Calculations on Ag8Cu4La [I4/mmm] with r²SCAN yield a width of the energy range where the principal components of Re ε differ in sign of 0.00 eV and a mean interband ε″ (800–2500 nm) of 61.

Calculations on SnCa3Cl2 [Immm] with HSE yield a calculated direct gap Eg^dir of 0.37 eV, a calculated band gap with SOC of 0.22 eV and a calculated smallest direct gap including spin–orbit coupling (SOC) of 0.36 eV.

Calculations on UTl2O2Cl4 [C2/m] with r2SCAN+rVV10 yield a magnitude of CQ(O) of 0.344 MHz, a max. NQR freq. (O) of 0.097 MHz, a zz component of the Cl electric-field-gradient tensor in its principal axis system of -6.40 ×10²¹ V/m², a ηQ(Cl) of 0.47, a magnitude of CQ(Cl) of 12.6 MHz and a max. NQR freq. (Cl) of 6.56 MHz.

With r2SCAN+rVV10, we obtain for Tl4Dy3ErS8 [R-3m] an E(VB) − E(VB−1) of 0.81 eV.

Calculations on Ru2NbZrSi2 [Pm] with r²SCAN yield a formation energy of -0.84 eV per atom.

With HSE, we obtain for PdNaKCl6 [P312] a calculated bandgap of 2.79 eV.

Calculations on VAg2Rb2Te4 [C222] with r2SCAN+rVV10 yield a distance between the nearest vanadium and tellurium atoms of 2.61 Å, a distance between the nearest silver and tellurium atoms of 2.77 Å and a distance between the nearest rubidium and tellurium atoms of 3.71 Å.

Calculations on Ti2LaSrO6 [I-42m] with r2SCAN+U yield a calculated density of 5.73 g cm⁻³.

With r²SCAN, we obtain for Pt2Pb4Sb2O13 [Imm2] a zz component of the Sb electric-field-gradient tensor in its principal axis system of 5.98 ×10²¹ V/m², a ηQ(Sb) of 0.25, a magnitude of CQ(Sb) of 78.5 MHz and a max. NQR freq. (Sb) of 23.3 MHz.

With r²SCAN, we obtain for InRhBa [P21/c] a mean atomic volume of 29.4 Å^3/atom.

With r²SCAN, we obtain for In8PtMg2 [P4/mmm] a mean atomic volume of 23.5 Å^3/atom.

Calculations on Ca2Pt3Al5 [Cmc21] with r²SCAN yield a partial DOS of Ca 3d states at EF per eV and Ca atom of 0.38, a partial DOS of Pt 5d states at EF per eV and Pt atom of 0.21 and a partial DOS of Al 3p states at EF per eV and Al atom of 0.45.

Calculations on Ga2Pt2Ca [I4/mmm] with r²SCAN yield a spectral reflectance R(λ) at 450 nm of 57 %, a spectral reflectance R(λ) at 550 nm of 59 %, a spectral reflectance R(λ) at 633 nm of 61 % and a spectral reflectance R(λ) at 650 nm of 63 %.

With r²SCAN, we obtain for IrMoZr2 [Fm-3m] (remark: metallic, and in good metals electrons carry most of the heat) a ratio of bulk to shear moduli (K/G) of 2.32, a vl of 5.19 km/s, a S-wave velocity VS of 2.71 km/s, a mean sound velocity vm of 3.04 km/s, a Debye temperature of 346 K and a minimum phonon thermal conductivity of 0.86 W/(m K).

Calculations on C16H24Br4N2Zn [P1] with r2SCAN+rVV10 yield an electron effective mass at 3° from the c axis of 4.8 m₀, an effective mass of electrons at an angle of 11° to the crystallographic b axis of 14 m₀ and a me* (7° from a*) of 45 m₀.

With r2SCAN+rVV10, we obtain for Rb3LiS2 [Ibam] a mh* along c of 1.3 m₀, a hole effective mass along the a axis of 5.0 m₀ and a hole effective mass along b of 13 m₀.

Calculations on Bi2GaY6 [P-62m] with r2SCAN+rVV10 yield an average net Bader charge per Y atom of 1.18 e, an average net Bader charge per Ga atom of -2.74 e and an average net Bader charge per Bi atom of -2.17 e.

Calculations on GeO (germanium monoxide) [P212121] with r²SCAN yield an elastic constant C44 of 30.7 GPa, an elastic constant C55 of 8.2 GPa and an elastic constant C66 of 24.8 GPa.

With r²SCAN, we obtain for Nd6PuO12 [R-3] a mean atomic volume of 15.7 Å^3/atom.

Calculations on MgRh2RuO6 [R3] with r²SCAN yield a Bader volume averaged over Mg sites of 4.5 Å3, a Bader volume averaged over Rh sites of 11.9 Å3, a Bader volume averaged over Ru sites of 10.7 Å3 and a Bader volume averaged over O sites of 11.0 Å3.

Calculations on C12H14N2S6 [P-1] with r2SCAN+rVV10 yield an elastic constant C24 of 3.8 GPa, an elastic constant C25 of 0.2 GPa, an elastic constant C26 of 1.0 GPa, an elastic constant C34 of -1.3 GPa, an elastic constant C35 of -6.6 GPa and an elastic constant C36 of -0.7 GPa.

Calculations on VGdOSe2 [C2/m] with r²SCAN yield a magnetic moment per atom of 0.00 μB/atom.

With r2SCAN+rVV10, we obtain for KF·4H2O [P21/c] an elastic constant C44 of 6.3 GPa, an elastic constant C55 of 5.4 GPa, an elastic constant C66 of 4.0 GPa, an elastic constant C15 of -1.5 GPa, an elastic constant C25 of -0.2 GPa and an elastic constant C35 of 0.2 GPa.

Calculations on GaCmO3 [Pnma] with r²SCAN yield a Bader volume averaged over Ga sites of 6.8 Å3, an average Bader volume of Cm of 16.1 Å3 and a Bader volume averaged over O sites of 11.6 Å3.

Calculations on VNa8P4 [Fd-3m] with r²SCAN yield an average net Bader charge per Na atom of 0.80 e, an average net Bader charge per V atom of 1.18 e and an average net Bader charge per P atom of -1.89 e.

With r²SCAN, we obtain for Cu4Sc3Y [P4/mmm] a worst-axis resistivity scaling figure of merit ρ0 × λ of 11.7 ×10⁻¹⁶ Ω m².

With r2SCAN+U, we obtain for RhFeBa3O6 [R-3c] a distance between the nearest rhodium and oxygen atoms of 2.07 Å, a distance between the nearest iron and oxygen atoms of 2.10 Å and a distance between the nearest barium and oxygen atoms of 2.63 Å.

With r2SCAN+rVV10, we obtain for Y4As3Te [P63/mmc] a mean atomic volume of 25.6 Å^3/atom.

Calculations on Y4La3Te8 [C2/m] with r2SCAN+rVV10 yield a Te 5p orbital occupancy per atom of 4.5 and a normalized first moment of the occupied Te 5p projected density of states about EF of -3.97 eV.

Calculations on Rh7Y3P2 [Cmmm] with r²SCAN (remark: metallic, and in good metals electrons carry most of the heat) yield a ratio of bulk to shear moduli (K/G) of 2.83, a vl of 5.35 km/s, a S-wave velocity VS of 2.62 km/s, a mean sound velocity vm of 2.95 km/s, a Debye temperature of 343 K and a minimum phonon thermal conductivity of 0.90 W/(m K).

With r2SCAN+rVV10, we obtain for Ca3Bi2 (calcium bismuthide) [P-3m1] a Bi 6s orbital occupancy per atom of 1.8, an occupied Bi 6s band center relative to the valence band maximum of -10.26 eV, a Bi 6p orbital occupancy per atom of 5.0 and an occupied Bi 6p band center relative to the valence band maximum of -1.69 eV.

With r²SCAN, we obtain for Rh2Fe3 [I4/mmm] a Fe 3d orbital occupancy per atom of 6.5, a normalized first moment of the occupied Fe 3d projected density of states about EF of -3.48 eV, a Rh 4d orbital occupancy per atom of 8.4 and a normalized first moment of the occupied Rh 4d projected density of states about EF of -3.24 eV.